{"formula": "NbAlCa2O6(010)", "sg": "P2_1/c", "case": "film thickness 5.4 Å", "xc": "r2SCAN+D3(BJ)", "γ_surf [J/m2]": 1.5}